We ran DFT-r2SCAN on M'-LuTaO4 [P2/c] and found that its average distance between Lu and its 6 nearest neighbours is 2.278 Å.